First-principles data

## Y-substituted wurtzite Al$_{0.67}$Sc$_{0.33}$N (8.33% cation-site substitution), zero pressure, one Al$_{28}$Sc$_{16}$Y$_{4}$N$_{48}$ SQS
r2SCAN+rVV10 results
static permittivity perpendicular to c (at fixed strain): 10.09
static permittivity along c (at fixed strain): 13.94

## electron-induced loss of a singly charged chlorine cation from gas-phase VO$_{2}$Cl leaving neutral VO$_{2}$ and 2 free electrons
ωB97M-V//ωB97X-D3(BJ) results
remark: not checked against measurements
thermochemical threshold energy at 0 K: 17.10 eV

## reaction cyclo[C(CH2CH3)CH2CH2CHCH]* → EtCpH* + H* on Al/Ir-terminated IrAl(110), EtCpH: 1-ethylcyclopentadiene
harmonic transition-state theory on r2SCAN+rVV10//rev-vdW-DF2 results
remark: the same calculation in rev-vdW-DF2 missed its lab check on barriers; the barrier may be too low, as DFT didn't follow the whole path
log10 of the forward rate constant in s⁻¹ (200 °C): 9.1
log10 of the forward rate constant in s⁻¹ (300 °C): 9.8
log10 of the forward rate constant in s⁻¹ (400 °C): 10.3
log10 of the backward rate constant in s⁻¹ (300 °C, per site at unit coverages): 1.2

## zinc monoxide [P6$_{3}$mc], Ga substituting for Zn at the I2 intrinsic stacking fault on (0001), in the q = +1 charge state
r2SCAN meta-GGA results
remark: not checked against measurements
segregation energy (on the site nearest the fault plane, negative if bound, from the side of the polar fault on which the guest's energy is lower): 0.121 eV
segregation energy (on the lowest site near the fault, negative if bound, from the side of the polar fault on which the guest's energy is lower): 0.001 eV

## bimolecular oxidative-addition reaction between CuCl(g) and H$_{2}$O(g) producing CuH(OH)Cl(g)
transition-state theory with Eckart tunneling on ωB97M-V//ωB97X-D3(BJ) results
remark: this method missed its lab check on rates; needs a change of spin, so may be far slower; may be far slower at low pressure; a path in another spin may be far faster
log10 of the reaction probability per collision (100 °C, triplet path, high-pressure limit): -43.5
log10 of the reaction probability per collision (200 °C, triplet path, high-pressure limit): -34.9
log10 of the reaction probability per collision (300 °C, triplet path, high-pressure limit): -29.2
log10 of the reaction probability per collision (400 °C, triplet path, high-pressure limit): -25.1

## the aqueous cleavage of the Si-O bond of SiF3-OSi(CH3)3 (a cluster model of a silylated oxide or low-k film) by HF with H3O⁺, 3 further explicit waters, etchant at 1 mol/L, its parts already together, associative path
ωB97M-V/SMD//B3LYP-D4 results
remark: this method missed its lab check
Gibbs energy of the reactant complex relative to the separated reactants (25 °C): 33.8 kJ/mol
Gibbs energy of the first transition state relative to the separated reactants (Si-F forms and H transfer, 25 °C): 53.8 kJ/mol
Gibbs energy of the first intermediate relative to the separated reactants (adduct, 25 °C): 32.0 kJ/mol
Gibbs energy of the second transition state relative to the separated reactants (H transfer, 25 °C): 32.2 kJ/mol
Gibbs energy of the second intermediate relative to the separated reactants (adduct, 25 °C): 22.4 kJ/mol
Gibbs energy of the third transition state relative to the separated reactants (Si-O forms, 25 °C): 30.6 kJ/mol

## low-density a-InGaZnO$_{4}$ containing one V_O, ρ = 5.53 g cm⁻³, site mean, E$_{F}$ set to the CBM, μ = ½E(O$_{2}$)
HISS results
remark: a learned potential made the glass; not checked against measurements; some of its traps are shallow in r2SCAN, and may ionise in a larger cell
formation energy (charge 0): 3.77 eV

## Pca2_1 ZrO$_{2}$ (011) slab in vacuum (8 cation layers), polar axis ∥ c, double-sided H$_{2}$O adsorption at 3 per 38 Å² per face
LDA on r2SCAN+rVV10 geometries results
remark: the same calculation in r2SCAN+rVV10 missed its lab check; includes the effect of the field from its faces' net charge; rough, as the bare film leaves this phase
energy change from the bare film (per H2O taken up, negative if favorable): -1.411 eV

## monoclinic hafnium(IV) oxide [P2$_{1}$/c], Nb replacing Hf, charge state +1, free-carrier scattering neglected, defect concentration 1 × 10²⁰ cm⁻³, directionally averaged
HSE06 (partly with r2SCAN force constants) + T-matrix and Boltzmann transport results
remark: the same calculation in r2SCAN missed its lab check on dopants that give free carriers; the defect's scattering is probably a little low; the host's anharmonic force constants fit less well than usual
lattice thermal conductivity at 300 K (free paths limited by boundaries to 20 nm): 5.16 W/(m K)
lattice thermal conductivity at 300 K (free paths limited by boundaries to 100 nm): 8.01 W/(m K)
lattice thermal conductivity at 300 K (free paths limited by boundaries to 1000 nm): 11.1 W/(m K)

## isolated neutral F–Te atom pair, lowest state found, referenced to the free atoms
scalar-relativistic Hartree-Fock results
remark: not checked against measurements
interaction energy (0.2 Å apart): 8557.5 eV
interaction energy (0.25 Å apart): 5270.7 eV
interaction energy (0.3 Å apart): 3477.1 eV
interaction energy (0.35 Å apart): 2426.1 eV
interaction energy (0.4 Å apart): 1744.9 eV
interaction energy (0.45 Å apart): 1267.4 eV

## CH$_{3}$C(C)CH$_{3}$* dissociation to CH$_{3}$C(C)CH$_{2}$* and H* on the Mo/N termination of β-Mo$_{2}$N(001)
RPBE//rev-vdW-DF2 results
remark: not checked against measurements
reaction energy (each species adsorbed separately): 0.19 eV

## gas-phase reaction ReO3(NEtMe) → ReO3 + NEtMe
a collision-limit estimate on r2SCAN-D4//PBE0-D3(BJ) results
remark: not checked against measurements
log10 of an upper bound on the high-pressure rate constant in s⁻¹ (200 °C): -19.0
log10 of an upper bound on the high-pressure rate constant in s⁻¹ (300 °C): -12.3
log10 of an upper bound on the high-pressure rate constant in s⁻¹ (400 °C): -7.6

## slab model of the orthorhombic Pbcn Hf$_{0.5}$Zr$_{0.5}$O$_{2}$ (001) surface (free-standing, 2 cation layers), clean slab, Hf and Zr on alternating planes, indexed to a 5.0 × 5.7 × 5.2 Å bulk cell
r2SCAN+rVV10 results
remark: not checked against measurements; the film left that phase as it relaxed, and what it became depends on the search; the k-mesh can miss a band edge
ionisation energy (mean of both faces): 7.09 eV
electron affinity (mean of both faces): 2.42 eV
calculated band gap (counting any surface states): 4.67 eV

## Cl substituting for Al at the Σ11 (113)[1-10] symmetric tilt grain boundary in L12 Al3Sc, solute concentration per unit boundary area: 0.9 nm⁻²
RPBE results
remark: not checked against measurements
segregation energy from the same sort of site in bulk Al3Sc (negative if bound) (most stable site): -1.28 eV

## gaseous IrH(SiH3)Cl(CO)3
ωB97X-D3(BJ) results
dipole moment: 4.16 D

## Y$_{2}$Si$_{2}$O$_{7}$ (amorphous), reaction Y-O + H2O → Y-OH + H-O of one molecule with one Y-O bond, for a single typical 2.19 Å bond, target Y 7-fold coordinated by O, leaving O attached to 1 Si and 2 Y at 108° and 141° to the bond
transition-state theory on r2SCAN+rVV10 results
remark: not checked against measurements; a learned potential made the glass; other bonds change too; the search is unsure in glasses with a metal; the attacked bond doesn't fully break; no tunnelling or back reaction
log10 of the rate constant in s⁻¹ (once the molecule is beside the bond, 400 °C): 11.1
log10 of the rate per bond in s⁻¹ (in equilibrium with the gas at 1 bar, 400 °C): -0.2
log10 of the rate constant in s⁻¹ (once the molecule is beside the bond, 900 °C): 12.0
log10 of the rate per bond in s⁻¹ (in equilibrium with the gas at 1 bar, 900 °C): 1.9

## Si(100)-(2×1) with every dimer capped by one OH and one H, the OH groups aligned on one side of the row, Hf atom (bonded to 4 I, and to O of the surface) of intact adsorbed HfI4, surface concentration Γ = 0.85 nm⁻²
r2SCAN ΔSCF on r2SCAN+rVV10 geometries results
remark: not checked against measurements; less sure, as electrons probably drifted into a level that the hole pulls down; less sure for a transition metal in a compound
core-level Hf 4f7/2 binding-energy shift (relative to Hf bonded to 4 I in gaseous HfI4): -1.73 eV
final-state (screening) part of the Hf 4f7/2 shift (relative to Hf bonded to 4 I in gaseous HfI4): -1.18 eV

## Σ53 (6-41)[11-2] symmetric tilt grain boundary in bcc Mo
LAK + Landauer transport results
remark: the same calculation in r2SCAN missed its lab check
specific resistance: 0.835 fΩ m²
mean electron reflection probability: 48.9 %
Landauer conductance per area: 0.5857 ×10¹⁵ S/m²

## SiO2 on Si(001), Si dangling bond (backed by three Si, a model of the Pb1 centre) near the interface, 0.6 Å into the Si from interface 2, total charge 0, reaction: Si-H + NH3 → Si-NH2 + H2
HISS results
remark: one path at one site in one model; an end point may not be fully relaxed; more than one step, with one saddle converged; not checked against measurements
energy of the transition state relative to the neutral passivated site alone and NH3 in the gas: 2.07 eV

## a-Ta$_{2}$O$_{5}$ with an OH site density of 4.7 sites/nm², reaction O-H* + MoO2Cl2 → O-MoO2Cl* + HCl at a full inhibitor layer of trimethoxy(propyl)silane (bound by Si(nPr)(OMe)3 + H* → SiC5H13O2* + CH4O; 1.6 per nm²), less one molecule per cell,, 1.27 nm² supercell, gas pressure 10 Pa
transition-state theory on HSE06-D3(BJ)//r2SCAN+rVV10 results
remark: not checked against measurements; an unconfirmed saddle; one patch of a glass that a learned potential made; the slab has a lower form; with estimated vibrations
Arrhenius activation energy of the reaction from the adsorbed state (400 °C): 0.76 eV
log10 of the rate constant of the reaction from the adsorbed state in s⁻¹ (400 °C): 7.5
log10 of the reaction probability per collision (400 °C): -0.9

## V_Ga decorated with H near the a-Al$_{2}$O$_{3}$/a-InGa$_{3}$Zn$_{2}$O$_{8}$ interface, 2.2 Å into the a-InGa$_{3}$Zn$_{2}$O$_{8}$ from interface 1
HSE06 hybrid DFT results
remark: one site in one model; the defect moves or rebonds away from this site
net spin moment (charge state -2): 0.00 μB
length of the H atom's shortest bond, to O (charge state -2): 0.965 Å
intrinsic atomic orbital (IAO) charge of the H atom (charge state -2): 0.41 e

## Y5Ru2 [C2/c], r2SCAN structure, axes b < c < a
DFT (PBEsol) results
mean Fermi velocity: 2.17 ×10⁵ m/s

## magnesium monoxide, Re replacing Mg
r2SCAN with HSE06 band edges results
remark: spin-orbit coupling matters here, and is left out; less sure for a partly filled d or f shell; an unsure finite-size correction; the host's gap may be too narrow
transition level above valence band (+3/+2): 1.12 eV
transition level below conduction band (+3/+2): 5.42 eV

## multilayer WS$_{2}$ with 5 layers in AbA–BcB–CaC–AbA–BcB registry, stacking order: bottom → top, anions: uppercase
r2SCAN+rVV10 results
remark: not checked against measurements
interlayer binding energy (per interface): 22.32 meV/Å²